At the DFT (PBEsol) level, Al6PN5 [Cm] shows a mean Al–neighbor distance (3 nearest neighbors) of 1.922 Å.